Calculated properties

With GGA-PBEsol, we obtain for CsRbSiBrI5 in Imm2 (+0.8% biaxial strain in the (001) plane) an elastic strain energy of 0.184 meV/atom and a half-trace of the in-plane stress tensor (compression negative) of 0.115 GPa.